Ti (space group #194), vacancy-assisted La migration, replacing titanium, with a titanium-site vacancy as its partner by r²SCAN → La magnetic moment in the lowest-energy configuration 0.06 Bohr magnetons, relaxation volume Ω_rel of the lowest-energy state 3.6 Å³, nearest lanthanum-titanium separation in the lowest-energy state 2.75 Å
BN (space group #216), (V_N + C_N) complex, Cs geometry, charge q = +2 by RPBE at r²SCAN's lattice → minimum C-B bond distance at the defect site 1.480 Å